Calculations on a Zn atom (bonded to 4 O at 1.94 to 2.00 Å) in a-In–Ga–Zn–O with cation ratio In:Ga:Zn = 2:1:3 (defect-free, melt-quenched sample 7) with DFT (r2SCAN) (remark: such values missed their lab check; a learned potential made the glass) yield a ⁶⁷Zn NQCC (C_Q) of -11.9 MHz and an asymmetry ηQ of the quadrupole coupling tensor of 0.79.
Calculations on a Zn atom (neighbours O at 1.89, 1.98, 1.99 and 2.20 Å; nearest metal Ga at 2.82 Å; 2.29 Å from the defect) at an O vacancy (charge +2; the missing O was bonded to 2 Ga and 1 Zn; nearest metals Ga at 1.7 Å, Ga at 2.0 Å, Zn at 2.3 Å, Ga at 2.6 Å and Ga at 2.7 Å) in amorphous Ga-Zn oxide (Ga:Zn = 1:1) with HSE06 on r2SCAN geometries (remark: such values missed their lab check; a learned potential made the glass) yield a ⁶⁷Zn NQCC (C_Q) of 30.6 MHz and an asymmetry ηQ of the quadrupole coupling tensor of 0.47.
Calculations on a Zn atom (bonded to 4 O at 1.89 to 2.08 Å) (the lower in coupling of 2 such) in In-Zn-O in the amorphous phase (In:Zn at. ratio 1:3) (defect-free, melt-quenched sample 6) with HSE06 on r2SCAN geometries (remark: such values missed their lab check; a learned potential made the glass) yield a ⁶⁷Zn NQCC (C_Q) of -25.4 MHz.
Calculations on a Zn atom (bonded to 4 O; 3.49 Å from the defect) at interstitial H (charge -1; as H on metal; nearest metals Zn at 1.7 Å, Zn at 1.7 Å, Zn at 2.1 Å, Zn at 2.6 Å and In at 3.1 Å) in amorphous In-Zn oxide (In:Zn = 1:5) with DFT (r2SCAN) (remark: such values missed their lab check; a learned potential made the glass; usually not the lowest form at this charge) yield a ⁶⁷Zn NQCC (C_Q) of 12.1 MHz and an asymmetry ηQ of the quadrupole coupling tensor of 0.12.
With DFT (r2SCAN), we obtain for a Zn atom (with a share of the trapped electrons; neighbours O at 1.93, 2.04 and 2.05 Å; nearest metal Zn at 2.48 Å; 4.13 Å from the defect) at interstitial H (charge -1; as a hydroxyl; nearest metals Zn at 2.3 Å, Zn at 2.4 Å, Zn at 2.6 Å, Zn at 2.7 Å and Ga at 3.0 Å) in Ga-Zn-O in the amorphous phase (Ga:Zn at. ratio 1:2) (remark: such values missed their lab check; a learned potential made the glass; metals trap two of the electrons, and in HSE06 such forms are almost never as stable as charge +1; includes a lasting rearrangement of the glass) a ⁶⁷Zn NQCC (C_Q) of -16.2 MHz and an asymmetry ηQ of the quadrupole coupling tensor of 0.51.
Calculations on a Zn atom (bonded to 4 O; 3.06 Å from the defect) at interstitial H (charge +1; as a hydroxyl; nearest metals Zn at 2.4 Å, Zn at 2.6 Å, Zn at 3.1 Å, Ga at 3.1 Å and Zn at 3.1 Å) in Ga-Zn-O in the amorphous phase (Ga:Zn at. ratio 1:5) with LAK on r2SCAN geometries (remark: such values missed their lab check; a learned potential made the glass) yield a ⁶⁷Zn NQCC (C_Q) of 15.9 MHz.
Calculations on a Zn atom (neighbours O at 1.94, 1.98 and 1.99 Å; H at 1.67 Å; nearest metal Zn at 2.98 Å; 1.67 Å from the defect) at an O vacancy holding one H (charge -1; as H on metal; the missing O was bonded to 3 In and 1 Zn; nearest metals In at 2.2 Å, In at 2.2 Å, Zn at 2.3 Å, In at 2.3 Å and In at 3.1 Å) in In-Zn-O in the amorphous phase (In:Zn at. ratio 1:2) with LAK on r2SCAN geometries (remark: such values missed their lab check; a learned potential made the glass; it may ionize in a larger cell; metals trap two of the electrons, and in HSE06 such forms are almost never as stable as charge +1) yield a ⁶⁷Zn NQCC (C_Q) of 24.5 MHz and an asymmetry ηQ of the quadrupole coupling tensor of 0.35.
With HSE06 on r2SCAN geometries, we obtain for a Zn atom (bonded to 4 O; 3.15 Å from the defect) at an O vacancy holding one H (charge -1; as H on metal; the missing O was bonded to 2 In and 2 Zn; nearest metals Zn at 1.8 Å, In at 1.9 Å, In at 1.9 Å, Zn at 2.5 Å and Zn at 3.1 Å) in amorphous In-Ga-Zn oxide (In:Ga:Zn = 5:1:6) (remark: such values missed their lab check; a learned potential made the glass; the structure isn't a minimum in HSE06; metals trap two of the electrons, and in HSE06 such forms are almost never as stable as charge +1) a ⁶⁷Zn NQCC (C_Q) of -17.2 MHz.
Calculations on a Zn atom (bonded to 4 O; 2.70 Å from the defect) at interstitial H (charge -1; as a hydroxyl; nearest metals Zn at 2.6 Å, Zn at 2.7 Å, Zn at 2.9 Å, Ga at 3.0 Å and In at 3.2 Å) in a-In–Ga–Zn–O with cation ratio In:Ga:Zn = 1:3:6 with LAK on r2SCAN geometries (remark: such values missed their lab check; a learned potential made the glass; it may ionize in a larger cell; metals trap two of the electrons, and in HSE06 such forms are almost never as stable as charge +1) yield a ⁶⁷Zn NQCC (C_Q) of -11.1 MHz.
Calculations on a Zn atom (bonded to 4 O; 3.03 Å from the defect) at an O vacancy holding one H (charge +1; as H on metal; the missing O was bonded to 2 Ga and 1 Zn; nearest metals Ga at 1.9 Å, Zn at 2.0 Å, Ga at 2.5 Å, Ga at 2.5 Å and Zn at 3.5 Å) in Ga-Zn-O in the amorphous phase (Ga:Zn at. ratio 2:1) with LAK on r2SCAN geometries (remark: such values missed their lab check; a learned potential made the glass; includes a lasting rearrangement of the glass) yield a ⁶⁷Zn NQCC (C_Q) of 10.0 MHz.
Calculations on a Zn atom (bonded to 4 O at 1.89 to 2.08 Å) in a-In–Ga–Zn–O with cation ratio In:Ga:Zn = 1:1:2 (defect-free, melt-quenched sample 8) with DFT (r2SCAN) (remark: such values missed their lab check; a learned potential made the glass) yield a ⁶⁷Zn NQCC (C_Q) of 20.7 MHz and an asymmetry ηQ of the quadrupole coupling tensor of 0.32.
Calculations on a Zn atom (bonded to 5 O at 1.97 to 2.48 Å) in a-In–Ga–Zn–O with cation ratio In:Ga:Zn = 1:1:4 (defect-free, melt-quenched sample 6) with HSE06 on r2SCAN geometries (remark: such values missed their lab check; a learned potential made the glass) yield a ⁶⁷Zn NQCC (C_Q) of -19.0 MHz.
With LAK on r2SCAN geometries, we obtain for a Zn atom (bonded to 4 O; 2.53 Å from the defect) at interstitial H (charge -1; as a hydroxyl; nearest metals Zn at 2.3 Å, Zn at 2.5 Å, In at 2.8 Å, Zn at 3.3 Å and In at 3.3 Å) in In-Zn-O in the amorphous phase (In:Zn at. ratio 1:1) (remark: such values missed their lab check; a learned potential made the glass; it may ionize in a larger cell; metals trap two of the electrons, and in HSE06 such forms are almost never as stable as charge +1) a ⁶⁷Zn NQCC (C_Q) of 20.5 MHz.
With DFT (r2SCAN), we obtain for a Zn atom (bonded to 4 O at 1.92 to 2.04 Å) in a-In–Ga–Zn–O with cation ratio In:Ga:Zn = 2:1:2 (defect-free, melt-quenched sample 7) (remark: such values missed their lab check; a learned potential made the glass) a ⁶⁷Zn NQCC (C_Q) of -7.0 MHz and an asymmetry ηQ of the quadrupole coupling tensor of 0.83.
Calculations on a Zn atom (bonded to 5 O; 3.08 Å from the defect) at an O vacancy with one H 2.3 Å away (charge +1; as H on metal; the missing O was bonded to 1 In, 1 Ga and 2 Zn; the metals nearest to the vacant site are Ga at 2.0 Å, Zn at 2.2 Å, Zn at 2.4 Å, In at 3.0 Å and Ga at 3.1 Å) in amorphous-phase InGaZnO4 with LAK on r2SCAN geometries (remark: such values missed their lab check; a learned potential made the glass; the sign means little, as η is near 1) yield a ⁶⁷Zn NQCC (C_Q) of -14.6 MHz.